{"formula": "Co5Al4Sn", "sg": "P4/mmm, tetragonal", "xc": "HISS", "computed band-gap energy [eV]": 0.00}
{"formula": "hexachlorobenzene (perchlorobenzene)", "case": "+1% biaxial strain parallel to (100), zero out-of-plane strain", "xc": "r2SCAN+D3(BJ)", "me* [m_0]": 0.81}
{"formula": "NaGaW2O8", "sg": "P-3m1, trigonal", "xc": "DFT (PBEsol)", "lowest ω_opt(Γ) (< 0 if imaginary) [cm^-1]": 37.70, "average ε∞": 3.254, "energy at which optical absorption first reaches 10 per micrometre [eV]": 4.763, "reflectance R at λ = 589 nm [%]": 11.97, "index of refraction n for 589 nm light": 2.058, "absorption index k at 589 nm": 0.000}
{"formula": "Pt2CoSi", "sg": "Fmmm", "xc": "PET-OMat-S (machine-learned potential)", "bulk modulus K [GPa]": 207}
{"formula": "TaIr2", "sg": "Fd-3m", "xc": "DFT (r2SCAN)", "mean density of states in a window of roughly ±0.2 eV centred on EF [states/eV per atom]": 1.161, "Hill-averaged shear modulus GH [GPa]": 136.2, "Young's modulus (Voigt–Reuss–Hill average) [GPa]": 357.7, "elastic stiffness c11 [GPa]": 455.1, "elastic stiffness c12 [GPa]": 250.9, "elastic stiffness c44 [GPa]": 165.2}
{"formula": "Bi9Se4S2", "sg": "P-1, triclinic", "xc": "AM05", "mean density of states in a window of roughly ±0.4 eV centred on EF [states/eV per atom]": 0.404}
{"formula": "Ti5Pd2", "sg": "I4/mmm, tetragonal", "xc": "PET-OMat-S (machine-learned potential)", "remark": "without LO-TO splitting", "ω_max(Γ) [cm^-1]": 270}
{"formula": "PdHgF6", "sg": "R-3", "xc": "hybrid DFT (HSE06)", "computed band-gap energy [eV]": 3.44}